Calculated properties

MoSi2 [I4/mmm], freestanding 2.94-nm-thick (110)-oriented thin film, thickness: 13 atomic layers, top-side adsorbate: ordered O at 5.6 atoms/nm², temperature: 300 K, transport direction: [1-10]; PBEsol on rescaled r²SCAN geometries (remark: not checked against measurements); ballistic conductance per width (Fermi level shifted by -0.2 eV): 6.42 G₀/nm; ballistic conductance per width (Fermi level shifted by -0.1 eV): 5.64 G₀/nm; ballistic conductance per width (Fermi level shifted by +0.1 eV): 9.06 G₀/nm; ballistic conductance per width (Fermi level shifted by +0.2 eV): 9.03 G₀/nm
F at the Σ7 (321)[-111] symmetric tilt grain boundary in fcc Ir, substituting for Ir, 3.62 solute atoms per nm²; LAK + Landauer transport (remark: the same calculation in r2SCAN missed its lab check on pure metals' clean boundaries; the solute changed the boundary's structure; may not be converged); specific resistance added to the clean boundary's: 0.114 fΩ m²; specific resistance: 0.931 fΩ m²; mean electron reflection probability: 64.7 %; Landauer conductance per area: 0.6957 ×10¹⁵ S/m²
thermal Co ALD on Co(0001) (Co(acac)2 + CH3CH2OH), doses: 10 Pa for 2 s then 100 Pa for 10 s, with 5 s purges, acac: acetylacetonate; a mean-field microkinetic model on r²SCAN+rVV10//rev-vdW-DF2 (worse than guessing on published processes) (remark: this model missed its lab check; the model has no sink for the precursor's carbon, so any that stays limits growth; the precursor may be bound too weakly, as this method favours another spin; saturation is unsure, as dense layers rebuild the surface; no growth of Co, with solid C favoured; that may be false, as this functional puts deposition too far uphill); net Co growth per cycle (100 °C): 0.00 atoms/nm²; net Co growth per cycle (200 °C): 0.00 atoms/nm²; net Co growth per cycle (300 °C): 0.00 atoms/nm²; net Co growth per cycle (400 °C): 0.00 atoms/nm²
wurtzite-structure AlN with 8.33% of its cation sites occupied by Fe, zero stress, single Al44Fe4N48 SQS, monodomain state; LDA (remark: the same calculation in r2SCAN+rVV10 missed its lab check; the gap is narrow, which makes responses unsure); piezoelectric constant d33: 6.1 pm/V; piezoelectric constant d31: -2.6 pm/V; piezoelectric constant d15: -3.0 pm/V; piezoelectric constant d33,f of a clamped film (along c): 4.41 pm/V
(CH3)2NNH2* → N(CH3)2* + NH2* on NH-precovered Mo(110) (10.7 NH/nm²), in-plane cell area 1.12 nm²; rev-vdW-DF2 (remark: further bonds break past the saddle); N-N distance in the transition state (breaking bond): 2.01 Å; magnitude of the transition state's imaginary frequency (rigid slab): 319 cm-1; net Bader charge on the adsorbate in the transition state: -0.38 e; zero-point correction to the forward barrier: -0.11 eV
ZrHfO4 [Pc], Sc–vacancy complex (Sc_Hf–V_O), at an O site coordinated by 2 Hf and 1 Zr (mean distance 2.11 Å), magnetic moment 1 μB in charge state -2 and 0 μB in charge state -3, metastable configuration in charge state -2; HISS (remark: the pair isn't bound at some charges; the host also self-traps holes; such values missed their lab check); vertical emission energy if radiative (hole capture at charge -3): 4.94 eV
NiCl at Ni-terminated Ni2Si(100) (δ phase, b < a < c axis convention) precovered by 5.7 Cl per nm², in-plane cell area 1.05 nm²; rev-vdW-DF2 (remark: an adsorbed state may be short-lived); net Bader charge on the adsorbate: -0.32 e; work function change on adsorption: 0.05 eV; highest harmonic wavenumber of the adsorbate: 300 cm-1
elementary step (CH3)3CNH2* → CH3C(CH2)(CH3)NH2* + H* on Cl-covered Rh(111) with 6.0 preadsorbed Cl atoms per nm², in-plane cell area 1.01 nm²; harmonic transition-state theory on rev-vdW-DF2 (remark: this method missed its lab check on clean surfaces' barriers; the barrier may be too high, as the path starts above the reactants' lowest state; any barrier to entering the layer is left out; may be too fast, as any rise to the separated fragments isn't counted); log10 of the reaction probability per collision from the gas (300 °C, if the layer doesn't block it): -1.2
elementary step CHOH* → COH* + H* at the Al/Ru-terminated (110) surface of RuAl; optB88-vdW//rev-vdW-DF2 (remark: not checked against measurements); reaction energy (each species adsorbed separately): -0.61 eV
monoclinic HfO2(-111) after fluorination to a coverage of 18.3 F/nm², one impact of a neutral 50 eV Kr atom, straight down the normal, aimed 1.14 Å off the F atom sitting 1.0 Å above the top and 1.30 Å off the Hf atom sitting 0.5 Å below the top, slab at 0 K; r²SCAN (remark: not checked against measurements; a longer run might end differently; one trajectory, not a mean; too near zero to tell its sign); lasting energy change (of the relaxed slab and whatever left it, at rest, over the untouched slab and the free projectile): 0.34 eV
breaking of the Si–P bond of cluster SiF3–PH2 (model of phosphorus-doped Si) by OH⁻ ions in water, 3 added explicit waters, c(etchant) = 1 mol/L, along the associative path; ωB97M-V/C-PCM//B3LYP-D4 (remark: this method missed its lab check; the change with temperature is unreliable); log10 of the Eyring rate per bond in s⁻¹ (80 °C, 1 mol/L of etchant): 5.1
adsorbate-free amorphous InGaZnO4, band of the antisymmetric Al-C stretch of CH3 bonded to Al (mixed with the skeletal bend at Al bonded to two C and two O; one mode per cell) at the reacting site before the step AlMe2* → AlMe* + Me* (earlier: AlMe3 monomer dissociates at its bond to Me), in-plane cell area of 1.2 nm²; PBEsol (remark: one small patch, and a learned potential made the glass); mean length of the stretching bonds: 1.976 Å
beta-Ga2O3, C–Ca complex (C_O–Ca_Ga), charge 0, spin 1/2, on the O site with 3 Ga at a mean 1.91 Å and the Ga site with 6 O at a mean 2.00 Å, about C1 symmetry, nucleus: Ga with 6 O at 1.90 to 2.08 Å, 4.45 Å from the atom with the most spin; DD-PBE0 on HSE06 geometries (remark: the isotropic part lacks core polarization); isotropic ⁶⁹Ga hyperfine coupling a: 20.0 MHz; axial ⁶⁹Ga hyperfine coupling b (A∥ = a + 2b): 1.30 MHz
substitutional Ru on the Al site at the Σ5(210)[001] symmetric tilt grain boundary of CsCl-type NiAl, 5.45 solutes per nm² of boundary; r²SCAN; shortest Ru-Ni distance: 2.56 Å; shortest Ru-Al distance: 2.62 Å; shortest Ru-Ru distance: 2.86 Å; Bader charge of the Ru solute: -1.04 e; expansion normal to the boundary, relative to the clean one: -0.13 Å
a Ge dangling bond (backed by three O) with added OH near the interface of nitrided GeO2 on Ge(001), 5.1 Å into the amorphous GeO2 from interface 1; r²SCAN (remark: one site in one model; the defect moves or rebonds away from this site; the site was built around H, so may be tight; a lower structure may be missing; not checked against measurements); passivation reaction energy (negative if exothermic) exchanging atoms with O2 molecules and H2 molecules (Fermi level at mid-gap of Ge): -4.06 eV; passivation reaction energy (negative if exothermic) from H2O, releasing 1/2 H2 (Fermi level at mid-gap of Ge): -1.57 eV
clean (-111)-oriented monoclinic ZrO2 surface, surface O atom (bonded to 2 Zr, and to C of the adsorbate; level with the adsorbate-free surface's top heavy atom) beside intact adsorbed dicobalt hexacarbonyl tert-butylacetylene, adsorbed at a surface density of 0.75 × 10¹⁴ per cm²; r²SCAN+rVV10 (remark: at best metastable, as a reacted form is lower); shortest bond length O-Zr: 2.13 Å; longest bond length O-Zr: 2.30 Å; bond length O-C (to the adsorbate): 1.32 Å
Ge(110) surface with each topmost Ge atom bonded to one H atom, etch step (*Ge)(*GeH)2GeCl + HCl(g) → (*GeH)2GeCl2 + *GeH (HCl breaking the Ge-Ge back bond), simulation cell of 1.36 nm²; transition-state theory on HSE06-D3(BJ)//r²SCAN+rVV10 (remark: r2SCAN+rVV10 missed its lab check on barriers); log10 of the rate of crossing the barrier in s⁻¹ (from the gas at 1 Torr, per free site, 25 °C): -26.1; log10 of the rate of crossing the barrier in s⁻¹ (from the gas at 1 Torr, per free site, 250 °C): -13.3; log10 of the rate of crossing the barrier in s⁻¹ (from the gas at 1 Torr, per free site, 600 °C): -6.4; log10 of the rate constant of crossing the barrier in s⁻¹ (from the adsorbed state, 25 °C): -20.6; log10 of the rate constant of crossing the barrier in s⁻¹ (from the adsorbed state, 250 °C): -6.5
adatom of phosphorus on the TaSi2(10-12) surface terminated by silicon atoms, 1.0 × 10¹⁴ P atoms/cm², lowest-energy position; rev-vdW-DF2 (remark: this method missed its lab check on pure metals); adsorption energy (P taken from gaseous PH3 minus 3/2 H2, negative if exothermic): -1.47 eV
4H-SiC, S–N complex (S_C–N_i), 4H polytype, charge +1, on the C site with 4 Si at 1.88 to 1.90 Å, atom: Si with 3 C at 1.87 to 2.10 Å, 1 N at 1.90 Å and 1 S at 2.19 Å, 1.9 Å from the defect; r²SCAN ΔSCF (remark: such values missed their lab check; the frozen core may make Si's shifts 10 to 20% too large); core-level Si 2p binding-energy shift (relative to the same site in the perfect crystal): 0.85 eV; core-level Si 2p binding-energy shift (relative to the mean over Si's sites in the perfect crystal): 0.83 eV; initial-state part of the Si 2p shift (relative to the same site in the perfect crystal): 0.94 eV; final-state (screening) part of the Si 2p shift (relative to the same site in the perfect crystal): -0.09 eV
an extra Co atom in amorphous GeO2, charge 0, mean over cells; r²SCAN (remark: a learned potential made the glass); Bader charge of Co (at the start of migration): 1.38 e; net spin moment (at the start of migration): 3 μB; distance from Co to its nearest atom (at the start of migration): 1.85 Å; strain energy of the glass (at the start of migration): 5.54 eV
In-Ga-Zn oxide (amorphous, 1:4:1 metal atomic ratio), O atom (bonded to 3 Ga; 3.34 Å from the defect) at interstitial H (charge +1; as a hydroxyl; nearest metals Ga at 2.3 Å, Ga at 2.4 Å, Ga at 2.7 Å, Ga at 3.0 Å and Ga at 3.0 Å); HSE06 on r²SCAN geometries (remark: such values missed their lab check; a learned potential made the glass); quadrupole coupling C_Q of ¹⁷O: 5.17 MHz
GeH2(GeH3)-GeH3 + HO2⁻ reaction (aqueous Ge-Ge oxidation, cluster model of Ge), single-step oxidation in 1 M etchant, 2 extra water molecules treated explicitly; ωB97M-V/SMD//B3LYP-D4 (remark: this method missed its lab check); Gibbs energy of the reactant complex relative to the separated reactants (25 °C): 27.0 kJ/mol; Gibbs energy of the transition state relative to the separated reactants (2 Ge-O bonds form, Ge-Ge breaks, O-O breaks and H transfer, 25 °C): 121.8 kJ/mol; Gibbs energy of the product complex relative to the separated reactants (25 °C): -315.1 kJ/mol
C_O with added H near the a-HfO2/a-InGa3Zn2O8 interface, at a depth of 0.1 Å in amorphous HfO2 from interface 1; HSE06 (remark: one site in one model; includes a wider rearrangement of the stack; its depth differs with its charge; the passivant doesn't stay bonded at the defect; not checked against measurements); binding energy (positive if bound) relative to a free H atom (charge +3 before and after): 3.31 eV
bare Si0.5Ge0.5(100) slab with surface dimers buckled in a p(2 × 2) pattern, surface Si atom (bonded to Si and 2 Ge, and to C of the adsorbate; 0.5 Å below the adsorbate-free surface's top heavy atom) beside intact adsorbed C2H4, adsorbed at a surface density of 0.82 × 10¹⁴ per cm²; HSE06 ΔSCF on r²SCAN+rVV10 geometries (remark: one random arrangement of the alloy); core-level Si 2p3/2 binding energy (from the vacuum level of the adsorbate-free surface, calibrated to one measured line): 103.99 eV; core-level Si 2p3/2 binding-energy shift (relative to the substrate's own line): -0.23 eV